At the hybrid DFT (HSE06) level, Cs2Ba2Zn3P4 (P-3m1) shows a calculated min. direct gap of 0.50 eV and a calculated band gap with SOC of 0.48 eV.

According to DFT (r2SCAN), Mo₄MnSiB₂ (No. 140) has a total magnetic moment per atom of 0.00 μB/atom.

According to DFT (r2SCAN), NaRh₃O₆ (No. 25) has a Wulff-shape surface energy Σγ_hkl A_hkl/ΣA_hkl of 0.33 J/m2, a relative area of the most exposed facet family in the Wulff construction of 81 %, a Wulff shape flatness of 7.98, an elongation of the equilibrium crystal shape of 1.02 and a particle sphericity from the Wulff construction of 0.49.

At the DFT (r2SCAN) level, Cs₂AgVTeS₃ (No. 9) shows a B0 of 14 GPa.

At the r2SCAN+rVV10 level, AgTaMoS₄ (No. 63) shows an enthalpy of formation of -0.94 eV/atom.

At the hybrid DFT (HSE06) level, NaGaO2 (Pna21) shows a calculated VBM–CBM gap of 4.65 eV.

At the DFT (r2SCAN) level, K₂LiVO₄ (No. 36) shows a total magnetic moment per atom of 0.00 μB/atom.

According to r2SCAN+rVV10, a (211) slab of Cs₂UO₄ (cesium monouranate) (No. 62) (remark: perhaps lowered by a distortion) has a surface energy σ of 0.35 J/m2.

According to DFT (r2SCAN), a neutral vacant nitrogen site in Hf₃SiN (No. 63) (N-rich conditions) has a defect formation enthalpy ΔHf of 4.41 eV.

At the HSE06 with spin-orbit coupling where it matters, over all directions level, Al2Ge2O7 (C2/c) (carriers: electrons) shows an electron band mass of 0.41 m₀.

At the hybrid DFT (HSE06) level, PbSnS2 (Pm) shows a calculated VBM–CBM gap of 1.04 eV. In experiments on PbSnS2 (Pnma), the optical gap is 1.05 eV.

According to DFT (r2SCAN), Ba₄W₃S₇ (No. 225) has a cell volume per atom of 26.4 A^3/atom.

According to DFT (r2SCAN), Hf2In2N (P-6m2) has a total magnetic moment per atom of 0.00 μB/atom.

At the DFT (r2SCAN) level, VIr₂Pt₆ (No. 162) shows a cell volume per atom of 14.8 A^3/atom.

According to DFT (r2SCAN), a (011̄1) slab of ScAl₂Ge₂ (No. 164) has a vacuum work function of 3.62 eV.

At the DFT (r2SCAN) level, Al4Nb3O14 (P-1) shows a modulus of elasticity in shear of 100 GPa and an elastic modulus (E) of 261 GPa.